DFT results

vdW-DF-C09 run on LuGaB2O5N in P1, middle pair (remark: doubtful: it includes the strain energy of another functional's geometry) finished: pair association energy (negative favors association) = 0.021 eV
MACE-MPA-0 (machine-learned potential) run on In7Ni3 in Im-3m, Pb(In) defect (4-fold site), 1/28 substitution finished: substitutional energy = 0.5 eV
r2SCAN+rVV10 run on ZrCo2Si2 in I4/mmm, Bi(Zr) defect, 1/5 substitution finished: substitutional energy = 5.0 eV
vdW-DF-C09 run on GaInAsSb in P3m1, Ti(Ga) defect, 1/9 substitution (remark: doubtful: the moment doesn't fit the electron count, so bands are partly filled on this k-mesh) finished: calculated energy of the lowest unoccupied state relative to the highest occupied state = 0.000 eV